Compound	Space group	System	Functional	ΔEf [eV]
MoWNb2Si8	Cmm2, #35	neutral point defect H_i, 36-atom cell, from the pure elements	r2SCAN meta-GGA	0.49